* NaBa3RuO6 (R-3c, No. 167), 99Ru Mössbauer spectrum: r²SCAN isomeric shift of ruthenium referred to Ru metal 0.03 mm/s, quadrupole coupling eQV_zz at the Ru site -0.04 mm/s, main component Vzz of the EFG tensor at Ru -0.46 ×10²¹ V/m², ruthenium electric field gradient (EFG) asymmetry parameter 0.00
* Ce3Ru2Au2Si4 (Immm, No. 71), 99Ru Mössbauer spectrum: r²SCAN isomeric shift of ruthenium referred to Ru metal -0.25 mm/s, quadrupole coupling eQV_zz at the Ru site 0.55 mm/s, main component Vzz of the EFG tensor at Ru 7.16 ×10²¹ V/m², ruthenium electric field gradient (EFG) asymmetry parameter 0.11